Simulation summary

ωB97X-D3(BJ) run on transition state for the gas-phase ligand-exchange reaction AlHCl2 + SiH4 → AlH2Cl + SiH3Cl, S = 0 pathway finished: Si-Cl distance (forming bond) = 2.37 Å, Si-Cl Mayer bond order (forming bond) = 0.59